trigonal GaB2P3 in No. 156; DFT (LDA); volume: 14.0 Å³/atom
tetragonal barium cadmium bismuth fluoride BaCdBiF in No. 129; DFT-PBEsol; calculated minimum direct band gap: 0.163 eV
CsAlBiH in P3m1; DFT (r2SCAN); calculated energy gap: 0.94 eV
MgCd3S2Te2 in Fmm2; DFT-PBEsol; lowest zone-center optical phonon frequency (negative if imaginary): 44.51 cm^-1